Calculated properties

* rhombohedral Mg2La3Al7 (R-3m): r²SCAN density of electronic states g(E) within roughly 0.4 eV on either side of the Fermi level 0.408 states/eV per atom